Simulation summary

KNa2Ag2Cl5 [Immm, orthorhombic] by DFT (r2SCAN) → volume 23 Å³/atom